DFT results

We ran r²SCAN with HSE06 band edges on K on Ba's site in BaMo3O10 (P21/c) (in the growth that favours it most) (remark: further charges may be stable) and found that its defect formation energy with E_F halfway between the VBM and CBM is 0.91 eV.